According to HSE06 (partly with r²SCAN force constants) + T-matrix and Boltzmann transport, an Al-for-Si substitution (Al_Si) in 4H-CSi (space group P63mc) (4H polytype, hexagonal (h) Si site, charge -1, no free-carrier scattering, 1e20 defects/cm³) (remark: the same calculation in r2SCAN missed its lab check on dopants that give free carriers; the defect's scattering is probably a little low) has a phonon thermal conductivity normal to the c-axis at 300 K of 446 W m⁻¹ K⁻¹ and a κ_ph(300 K) along c of 368 W m⁻¹ K⁻¹.
According to r²SCAN + T-matrix and Boltzmann transport, a Zr-for-Zn substitution (Zr_Zn) in rhombohedral GaInO4Zn (space group R3m) (ordered model, charge +2, no free-carrier scattering, 1e20 defects/cm³, averaged over directions) (remark: this method missed its lab check on dopants that give free carriers; the defect's scattering is probably a little low; the real, disordered material conducts heat much less well) has a κ_lat at 300 K with boundary scattering (L = 20 nm) of 5.21 W m⁻¹ K⁻¹, a κ_lat at 300 K with boundary scattering (L = 100 nm) of 9.03 W m⁻¹ K⁻¹ and a κ_lat at 300 K with boundary scattering (L = 1000 nm) of 15.2 W m⁻¹ K⁻¹.
At the r²SCAN + T-matrix and Boltzmann transport level, a vanadium-for-Al substitution in wurtzite AlN (space group P63mc) (charge +2, no free-carrier scattering, 1e20 defects/cm³, averaged over directions) (remark: this method missed its lab check on dopants that give free carriers; the defect's scattering is probably a little low) shows a κ_lat at 300 K with boundary scattering (L = 20 nm) of 29.8 W m⁻¹ K⁻¹, a κ_lat at 300 K with boundary scattering (L = 100 nm) of 67.2 W m⁻¹ K⁻¹ and a κ_lat at 300 K with boundary scattering (L = 1000 nm) of 130 W m⁻¹ K⁻¹.
According to PBEsol (partly with r²SCAN force constants) + T-matrix and Boltzmann transport, the Al interstitial (Al_i) in alpha-Ge (charge +1, no free-carrier scattering, 1e20 defects/cm³) (remark: the same calculation in r2SCAN missed its lab check on dopants that give free carriers; from a small supercell, whose images affect the defect strongly; the host's gap nearly or wholly closes in this functional) has a κ_lat at 300 K with boundary scattering (L = 20 nm) of 5.52 W m⁻¹ K⁻¹, a κ_lat at 300 K with boundary scattering (L = 100 nm) of 10.3 W m⁻¹ K⁻¹ and a κ_lat at 300 K with boundary scattering (L = 1000 nm) of 18.7 W m⁻¹ K⁻¹.
At the PBEsol (partly with r²SCAN force constants) + T-matrix and Boltzmann transport level, Na on In's site in bixbyite In2O3 (space group Ia-3) (C2-symmetric In site, neutral) (remark: the same calculation in r2SCAN missed its lab check) shows a κ_ph (T = 300 K, n_def = 1 × 10¹⁷ cm⁻³) of 12.8 W m⁻¹ K⁻¹, a lattice thermal conductivity at 300 K for a defect concentration of 1 × 10¹⁸ cm⁻³ of 12.8 W m⁻¹ K⁻¹, a phonon contribution to the thermal conductivity at 300 K with 1 × 10¹⁹ defects per cm³ of 12.4 W m⁻¹ K⁻¹, a lattice thermal conductivity at 300 K for a defect concentration of 1 × 10²⁰ cm⁻³ of 10.2 W m⁻¹ K⁻¹ and a lattice thermal conductivity (LTC) with 1 × 10^21 defects/cm^3 at T = 300 K of 5.55 W m⁻¹ K⁻¹.
According to r²SCAN + T-matrix and Boltzmann transport, a Nb-for-Si substitution (Nb_Si) in beta-N4Si3 (charge +1, no free-carrier scattering, 1e20 defects/cm³, averaged over directions) (remark: this method missed its lab check on dopants that give free carriers; the defect's scattering is probably a little low; may not be converged in the phonon mesh; this method makes the pure crystal's conductivity far too high) has a κ_lat at 300 K with boundary scattering (L = 20 nm) of 17.5 W m⁻¹ K⁻¹, a κ_lat at 300 K with boundary scattering (L = 100 nm) of 31.4 W m⁻¹ K⁻¹ and a κ_lat at 300 K with boundary scattering (L = 1000 nm) of 48.8 W m⁻¹ K⁻¹.
According to PBEsol (partly with r²SCAN force constants) + T-matrix and Boltzmann transport, a N-for-O substitution (N_O) in cubic MgO (space group Fm-3m) (neutral, 1 unpaired electron) (remark: the same calculation in r2SCAN missed its lab check; leaves out scattering by the defect's spin or reorientation; the change in the bonds probably reaches beyond the atoms calculated; sensitive to a small gap between the defect's levels) has a κ_ph (T = 300 K, n_def = 1 × 10¹⁷ cm⁻³) of 54.2 W m⁻¹ K⁻¹, a lattice thermal conductivity at 300 K for a defect concentration of 1 × 10¹⁸ cm⁻³ of 54.1 W m⁻¹ K⁻¹, a phonon contribution to the thermal conductivity at 300 K with 1 × 10¹⁹ defects per cm³ of 53.1 W m⁻¹ K⁻¹, a lattice thermal conductivity at 300 K for a defect concentration of 1 × 10²⁰ cm⁻³ of 45.7 W m⁻¹ K⁻¹ and a lattice thermal conductivity (LTC) with 1 × 10^21 defects/cm^3 at T = 300 K of 25.3 W m⁻¹ K⁻¹.
At the PBEsol (partly with r²SCAN force constants) + T-matrix and Boltzmann transport level, a Na-for-In substitution (Na_In) in ZB InP (charge -2, no free-carrier scattering, 1e20 defects/cm³) (remark: the same calculation in r2SCAN missed its lab check on dopants that give free carriers; the defect's scattering is probably a little low) shows a κ_lat at 300 K with boundary scattering (L = 20 nm) of 3.11 W m⁻¹ K⁻¹, a κ_lat at 300 K with boundary scattering (L = 100 nm) of 5.67 W m⁻¹ K⁻¹ and a κ_lat at 300 K with boundary scattering (L = 1000 nm) of 9.07 W m⁻¹ K⁻¹.